Computed values

## Ga2BPAs2 [Imm2]
LDA results
atomic volume: 18.2 Å3/atom

## PtCo4Ni3 [Pmm2], +2% biaxial strain in the (010) plane
r2SCAN results
magnetization M: 1.26 μB/atom

## C13H11Br2N2Sb [Cm], -1% biaxial strain in the (001) plane
HSE06 results
calculated minimum vertical band gap: 3.003 eV
E(ε) − E(0): 0.063 meV/atom
mean biaxial stress (tension positive): -0.077 GPa

## Gd₂CN₂O₂ [P3̄m1, no. 164], +1.5% isotropic strain within the (0001) plane
DD-RSH-CAM results
calculated band gap: 5.74 eV